formula & space group & functional & remark & energy of mixing from Nb3Au and Nb3Al in the Pm-3n structure [meV/atom] \\
\hline
Nb6AlAu & Pm-3 & rev-vdW-DF2 & doubtful: the cell and its end members may not have kept one structure & -3.690 \\